Calculated properties

* adsorbate-free Cu(111) surface, ordered monolayer of the thiol C12H10S (R-SH → RS* + ½ H2, R = biphenyl-4-yl), 4.55 molecules/nm², 2 per cell: r²SCAN+rVV10 on rev-vdW-DF2 geometries (remark: not checked against measurements) work function of the uncoated surface 4.95 eV